Computed values

According to DFT (r2SCAN), TiFeBa3N4 [C2/c] has a maximum atomic magnetic moment μ_max of 2.48 μB, a saturation magnetisation μ_0M_s of 0.00 T and a FM stabilisation energy against the most favourable competing order of -416 meV per magnetic atom.